DFT results

Crystal & Space group & Case & experimental value & Method & Remark & Result \\
\hline
Au₂LiMgSc₈Zn₄ & P2/m & - & - & r2SCAN meta-GGA & - & density of states within about 0.4 eV of the Fermi energy 0.751 states/eV per atom \\
Cd₄Ge₃La₄Si & C2 & - & - & HSE06 hybrid DFT & - & density of states within about 0.4 eV of the Fermi energy 0.404 states/eV per atom \\
Ga₄Mn₂RhRu₅ & Cm & +3% biaxial strain parallel to (010) & - & DFT (PBEsol) & not the ground state & density of states within about 0.4 eV of the Fermi energy 0.657 states/eV per atom; spin polarization ratio near the Fermi energy 27.37 %; largest local spin magnetic moment μ_spin 2.853 μB; total energy per atom referenced to zero strain 25.52 meV atom⁻¹; average in-plane normal stress (+ tensile, − compressive) 10.07 GPa \\
HfMo₆P₄ & P-6m2 & - & - & DFT-LDA & - & density of states within about 0.4 eV of the Fermi energy 0.691 states/eV per atom \\
AlCo₈NbTi₂ & Fmmm & +1% biaxial strain parallel to (001) & - & r2SCAN meta-GGA & - & density of states within about 0.4 eV of the Fermi energy 0.890 states/eV per atom; total energy per atom referenced to zero strain 2.529 meV atom⁻¹; average in-plane normal stress (+ tensile, − compressive) 3.376 GPa \\
Ag₁₄CoRu & Cmmm & - & - & HSE12s & - & density of states within about 0.4 eV of the Fermi energy 0.250 states/eV per atom; spin polarization ratio near the Fermi energy -3.36 %; largest local spin magnetic moment μ_spin 2.021 μB \\
SSe₇TaW₃ & P3m1 & -1% [11-20] uniaxial strain & - & rev-vdW-DF2 & - & density of states within about 0.4 eV of the Fermi energy 0.226 states/eV per atom; total energy per atom referenced to zero strain 1.256 meV atom⁻¹; uniaxial stress (+ tensile, − compressive) -1.784 GPa \\
Co₂FeNi₂Pt & Amm2 & Amm2 ordering, 57% unlike pairs & - & OFR2 & - & density of states within about 0.4 eV of the Fermi energy 0.931 states/eV per atom; spin polarization ratio near the Fermi energy -57.05 %; largest local spin magnetic moment μ_spin 2.870 μB \\
Co₆HfSi₆Zr₂ & C2/m & strained +5.4% in shear between [010] and [001] & - & r2SCAN meta-GGA & - & density of states within about 0.4 eV of the Fermi energy 0.515 states/eV per atom; total energy per atom referenced to zero strain 17.83 meV atom⁻¹; shear stress τ 8.027 GPa \\
W2Ir4CuNi & P4/nmm & +3% biaxial strain in the (001) plane, other dimensions held & - & r2SCAN meta-GGA & - & density of states within about 0.4 eV of the Fermi energy 0.651 states/eV per atom; total energy per atom referenced to zero strain 49.11 meV atom⁻¹; average in-plane normal stress (+ tensile, − compressive) 17.74 GPa \\
WMo2VO8 & P2/m & - & - & r2SCAN meta-GGA & - & density of states within about 0.4 eV of the Fermi energy 0.486 states/eV per atom \\
Ag₂CuFeO₈P₂ & P-4 & keeping the Ag₂FeCuAs₂O₈ lattice & - & r2SCAN meta-GGA & - & density of states within about 0.4 eV of the Fermi energy 0.186 states/eV per atom; spin polarization ratio near the Fermi energy -99.94 %; G_Hill 24.63 GPa; polycrystalline Young's modulus (Hill) 62.94 GPa; single-crystal elastic constant C11 131.6 GPa; single-crystal elastic constant C12 50.10 GPa \\
Cu₄GeO₄SiTe₄Zn₂ & Amm2 & - & - & r2SCAN meta-GGA & - & density of states within about 0.4 eV of the Fermi energy 0.215 states/eV per atom \\
CuPd₃Sb₆Sn₂ & R-3 & - & - & r2SCAN meta-GGA & - & density of states within about 0.4 eV of the Fermi energy 0.464 states/eV per atom \\
CrN₄NbTi₂ & Cm & 120° magnetic spiral & - & r2SCAN meta-GGA & - & density of states within about 0.4 eV of the Fermi energy 0.385 states/eV per atom; largest local spin magnetic moment μ_spin 2.281 μB; energy relative to the ferromagnetically initialized state 31.03 meV per Cr atom \\
CaLaY2Te4 & Imma & Imma order with 62% unlike pairs & - & TM & - & density of states within about 0.4 eV of the Fermi energy 0.525 states/eV per atom; energy relative to the P2/m ordering 19.90 meV atom⁻¹ \\
ordered WGe₀.₇₅Si₁.₂₅ & Cm & +1.2% biaxial strain parallel to (010) & - & DFT-LDA & - & density of states within about 0.4 eV of the Fermi energy 0.192 states/eV per atom \\
Pt₄S₃SeTe₄ & P3m1 & - & - & vdW-DF2 & doubtful & density of states within about 0.4 eV of the Fermi energy 0.690 states/eV per atom \\
Si₄TaTi₂W₄Zr & Amm2 & - & - & DFT (PBEsol) & - & density of states within about 0.4 eV of the Fermi energy 0.706 states/eV per atom; G_Hill 119.9 GPa; polycrystalline Young's modulus (Hill) 305.1 GPa; isotropic Poisson ratio (VRH) 0.272; vL (polycrystal) 5.854 km/s; vt (polycrystal) 3.274 km/s \\
FeGe2 & P4/mmm & spins alternating (100) planes & FeGe2 (I4/mcm): ordered moment = 1 μB (for Fe, 4.2 K, approximate) & r2SCAN meta-GGA & - & density of states within about 0.4 eV of the Fermi energy 0.445 states/eV per atom; largest local spin magnetic moment μ_spin 1.460 μB; energy relative to the ferromagnetically initialized state 22.87 meV per Fe atom \\
MnZn₁₂ & Im-3 & - & - & HSE06 hybrid DFT & - & density of states within about 0.4 eV of the Fermi energy 0.292 states/eV per atom; spin polarization ratio near the Fermi energy -5.84 %; largest local spin magnetic moment μ_spin 4.025 μB \\
MnNi₇ & P4/mmm & - & - & DFT (PBEsol) & - & density of states within about 0.4 eV of the Fermi energy 1.536 states/eV per atom; spin polarization ratio near the Fermi energy -34.22 %; largest local spin magnetic moment μ_spin 3.178 μB \\
C₁₂H₈Br₂AgN₄ & P-1 & - & - & rVV10 & doubtful: a missing or small moment may come from starting with too little spin, or none & density of states within about 0.4 eV of the Fermi energy 0.104 states/eV per atom \\
Mg3Au2Hg2Sb4 & P-3m1 & - & - & r2SCAN meta-GGA & doubtful: the average over energy may be far from the value at the Fermi level itself, and can even change the other way & density of states within about 0.4 eV of the Fermi energy 0.312 states/eV per atom \\